DFT results

| Crystal | Symmetry | System | Method | ΔEf [eV/atom] |
|---|---|---|---|---|
| NaTi3RuV2O14 | Cm, No. 8 | - | r²SCAN+U | -2.39 |
| YW4B | Cm, No. 8 | - | r2SCAN | -0.10 |
| CoAlB | Pmmm, No. 47 | - | r2SCAN | -0.23 |
| Ni3Ga2Ge | P212121, No. 19 | - | r2SCAN | -0.33 |
| SrCaAlNbO6 | R3, No. 146 | - | r2SCAN | -3.27 |
| FeTa3N6 | R-3, No. 148 | - | r²SCAN+rVV10 | -1.03 |
| MoTe | R-3, No. 148 | - | r²SCAN+rVV10 | -0.25 |
| Co2IrAl4 | I4/mmm, No. 139 | - | r2SCAN | -0.56 |
| Ni2PdSnO5 | C2/c, No. 15 | - | r²SCAN+U+rVV10 | -1.25 |
| Zr3PtB3 | Cmcm | - | r2SCAN | -0.97 |
| Sr3Er2Ru12O36 | P-3m1, No. 164 | - | r2SCAN | -1.63 |
| Tl2InTaS5 | I4/mmm, No. 139 | - | r2SCAN | -0.70 |
| Ca3MoO5 | P3 | - | r2SCAN | -2.79 |
| ScRuN | P3 | - | r2SCAN | -1.31 |
| Bi2CoSnO6 | P21/c | - | r²SCAN+U+rVV10 | -1.50 |
| Co2PdPtGe2 | P4mm | - | r2SCAN | -0.20 |
| ZrSbAs | Pnma, No. 62 | - | r²SCAN+rVV10 | -0.81 |
| BiNi2AlO6 | P4/nmm, No. 129 | - | r²SCAN+U+rVV10 | -1.49 |
| MoF6 | Pnma | - | r²SCAN+U+rVV10 | -2.56 |
| Bi2ZnFeTe5 | P-1, No. 2 | - | r²SCAN+rVV10 | -0.21 |
| Ta8Zn11 | P-6m2 | no spin | r2SCAN | -0.15 |
| CaRuO5 | P21/c, No. 14 | - | r2SCAN | -1.47 |
| WPt | Pmma, No. 51 | - | r2SCAN | -0.24 |
| Hf6AlP2 | I222, No. 23 | - | r²SCAN+rVV10 | -0.88 |